First-principles data

When a Pb-for-Mg substitution in cubic MgRh2 (No. 227) (25% Pb substitution) is calculated with HSE06 hybrid DFT, the electronic density of states near the Fermi level (within about 0.4 eV) is 0.603 states/eV per atom.

We ran DFT (PBEsol) on tetragonal Mn2FeCo2Ni7 (No. 99) and found that its electronic density of states near the Fermi level (within about 0.4 eV) is 1.139 states/eV per atom, its spin polarisation of the electronic states near the Fermi level is 5.26 % and its highest spin magnetic moment among all atomic sites is 3.056 Bohr magnetons.

We ran r2SCAN meta-GGA on a neutral Ta vacancy defect (site 1 of 2) in hexagonal TaNbN2 (No. 189) (calculated in a cell of 36 atoms) and found that its electronic density of states near the Fermi level (within about 0.4 eV) is 0.189 states/eV per atom.

When YZn2Al2 (I4/mmm) is calculated with DFT (PBEsol), the electronic density of states near the Fermi level (within about 0.4 eV) is 0.278 states/eV per atom, the polycrystalline shear modulus in the Voigt-Reuss-Hill approximation is 55.71 GPa, the Hill Young's modulus EH is 138.4 GPa, the second-order elastic constant C11 is 149.8 GPa, the second-order elastic constant C12 is 46.74 GPa and the second-order elastic constant C13 is 67.11 GPa.

We ran HSE06 hybrid DFT on a neutral Au vacancy defect in tetragonal YAuBi2 (No. 123) (calculated in a cell of 32 atoms) and found that its electronic density of states near the Fermi level (within about 0.4 eV) is 0.410 states/eV per atom.

We ran HSE06 hybrid DFT on orthorhombic TiIrGe (No. 62) and found that its electronic density of states near the Fermi level (within about 0.4 eV) is 0.510 states/eV per atom.

We ran r2SCAN meta-GGA on Ag2Cu3Al8 (Cmmm) and found that its electronic density of states near the Fermi level (within about 0.4 eV) is 0.228 states/eV per atom.

We ran HSE06+D3(BJ) on ZrSnS3Se (Cm) and found that its electronic density of states near the Fermi level (within about 0.4 eV) is 0.048 states/eV per atom.

When Br substituting for Se in Cu2HgSnSeTe3 (Cm) (1 in 4) is calculated with r2SCAN meta-GGA, the electronic density of states near the Fermi level (within about 0.4 eV) is 0.155 states/eV per atom.

We ran HISS on tetragonal Mg2Ir5AlB2 (No. 127) and found that its electronic density of states near the Fermi level (within about 0.4 eV) is 0.190 states/eV per atom.

When neutral interstitial O in tetragonal Ba2CuTeO6 (No. 139) (calculated in a cell of 30 atoms) is calculated with r2SCAN meta-GGA, the electronic density of states near the Fermi level (within about 0.4 eV) is 0.132 states/eV per atom, the spin polarisation of the electronic states near the Fermi level is -43.35 %, the net spin magnetic moment per cell is 2.996 Bohr magnetons and the highest spin magnetic moment among all atomic sites is 0.683 Bohr magnetons.

We ran DFT-LDA on neutral H in an interstitial position in tetragonal RbMnP (No. 129) (calculated in a cell of 24 atoms) (remark: doubtful: the run may have ended in a false, metastable or unconverged electronic or spin state) and found that its electronic density of states near the Fermi level (within about 0.4 eV) is 0.724 states/eV per atom, its spin polarisation of the electronic states near the Fermi level is -46.68 %, its net spin magnetic moment per cell is 14.05 Bohr magnetons and its highest spin magnetic moment among all atomic sites is 1.948 Bohr magnetons.

When orthorhombic RhSnPb (No. 46) is calculated with HSE06 hybrid DFT, the electronic density of states near the Fermi level (within about 0.4 eV) is 0.380 states/eV per atom and the ΔE_mix vs. I4/mcm RhSn2 and I4/mcm RhPb2 is 21.03 meV atom⁻¹.

We ran MS0 on tetragonal RhAl3 (No. 136) and found that its electronic density of states near the Fermi level (within about 0.4 eV) is 0.215 states/eV per atom.

We ran HSE12 on a neutral Si antisite on the Pd site in orthorhombic Hf3PdNiSi3 (No. 38) (calculated in a cell of 48 atoms) and found that its electronic density of states near the Fermi level (within about 0.4 eV) is 0.268 states/eV per atom.

We ran DFT (PBEsol) on a Si-for-Ga substitution in tetragonal Hf2TiGa2 (No. 127) (1 of 12 replaced) and found that its electronic density of states near the Fermi level (within about 0.4 eV) is 0.979 states/eV per atom.

When Co2AlGa (Fm-3m) is calculated with HSE06 hybrid DFT, the electronic density of states near the Fermi level (within about 0.4 eV) is 0.277 states/eV per atom.

We ran rVV10 on a neutral Mo vacancy defect (next to 5 S and 1 Se) in monoclinic NbMo3S7Se (No. 8) (calculated in a cell of 24 atoms) (remark: doubtful: the cell, or its vacuum, may be too small for this result) and found that its electronic density of states near the Fermi level (within about 0.4 eV) is 0.468 states/eV per atom.

We ran r2SCAN+D3(BJ) on P substituting for Te (site 1 of 2) in SnPtS3Te (Cm) (1 in 4) and found that its electronic density of states near the Fermi level (within about 0.4 eV) is 0.195 states/eV per atom.

When tetragonal Ta2Mo (No. 139) is calculated with BLYP, the electronic density of states near the Fermi level (within about 0.4 eV) is 0.916 states/eV per atom.

We ran MS-B86bl on a neutral Fe vacancy defect in tetragonal FeRh2Sn (No. 139) (calculated in a cell of 32 atoms) and found that its electronic density of states near the Fermi level (within about 0.4 eV) is 0.463 states/eV per atom, its spin polarisation of the electronic states near the Fermi level is -25.13 %, its net spin magnetic moment per cell is 27.81 Bohr magnetons and its highest spin magnetic moment among all atomic sites is 3.302 Bohr magnetons.

We ran v2-sregTM on an Al-for-B substitution in orthorhombic SrIr2B2 (No. 70) (1 of 12 replaced) and found that its electronic density of states near the Fermi level (within about 0.4 eV) is 0.199 states/eV per atom.

When trigonal Ba3Fe2InO9 (No. 164) is calculated with r2SCAN meta-GGA, the electronic density of states near the Fermi level (within about 0.4 eV) is 0.153 states/eV per atom and the highest spin magnetic moment among all atomic sites is 3.026 Bohr magnetons.

We ran HSE06 hybrid DFT on an Al-for-Ge substitution in trigonal copper germanium selenide (No. 157) (1 of 6 replaced) and found that its electronic density of states near the Fermi level (within about 0.4 eV) is 0.168 states/eV per atom.